Calculated properties

rev-vdW-DF2 predicts that Zn(Me-amd) adsorbed on Co(0001) (Me-amd: N,N'-dimethylacetamidinate) (remark: some starts fell apart, so it may be short-lived) has a minimum adsorbate–surface Zn–Co distance of 2.42 Å, a minimum adsorbate–surface N–Co distance of 2.00 Å, a r_max(C–N), adsorbate-internal bonds of 1.47 Å, a length of the C–C bond in the adsorbed state of 1.51 Å and a d(Zn–N) in the adsorbate of 1.94 Å.